DFT results

An In atom (bonded to 5 O; 3.08 Å from the defect) at interstitial H (charge -1; as a hydroxyl; nearest metals Zn at 2.5 Å, Zn at 2.5 Å, In at 2.6 Å, In at 2.9 Å and In at 3.1 Å) in amorphous In-Zn oxide (In:Zn = 1:1) was studied in DFT (r2SCAN) (remark: not checked against measurements; a learned potential made the glass; it may ionize in a larger cell; metals trap two of the electrons, and in HSE06 such forms are almost never as stable as charge +1; includes a lasting rearrangement of the glass; without the cell's charged background, about 0.2 eV higher per unit of positive charge; with the core hole its sign may differ), where its initial-state indium 1s core-electron binding energy minus its mean value in the film without defects equals 0.25 eV and its In 1s binding energy shift without final-state effects, relative to the same atom in the absence of the defect equals -0.05 eV.
An In atom (bonded to 6 O; 3.33 Å from the defect) at interstitial H (charge -1; as H on metal; nearest metals In at 1.8 Å, In at 1.9 Å, In at 2.9 Å, In at 3.2 Å and In at 3.3 Å) in In-Ga-O in the amorphous phase (In:Ga at. ratio 3:1) was studied in DFT (r2SCAN) (remark: not checked against measurements; a learned potential made the glass; usually not the lowest form at this charge; without the cell's charged background, about 0.2 eV higher per unit of positive charge; with the core hole its sign may differ), where its initial-state indium 1s core-electron binding energy minus its mean value in the film without defects equals -0.39 eV and its In 1s binding energy shift without final-state effects, relative to the same atom in the absence of the defect equals 0.02 eV.
An In atom (with a share of the trapped electrons; neighbours O at 2.10, 2.17 and 2.21 Å; nearest metal In at 2.82 Å; 3.06 Å from the defect) at interstitial H (charge -1; as a hydroxyl; nearest metals In at 2.6 Å, In at 2.8 Å, In at 2.8 Å, In at 2.8 Å and In at 2.8 Å) in amorphous In-Zn oxide (In:Zn = 5:1) was studied in DFT (r2SCAN) (remark: not checked against measurements; a learned potential made the glass; it may ionize in a larger cell; metals trap two of the electrons, and in HSE06 such forms are almost never as stable as charge +1; includes a lasting rearrangement of the glass; without the cell's charged background, about 0.2 eV higher per unit of positive charge; with the core hole its sign may differ), where its initial-state indium 1s core-electron binding energy minus its mean value in the film without defects equals 0.39 eV and its In 1s binding energy shift without final-state effects, relative to the same atom in the absence of the defect equals -0.32 eV.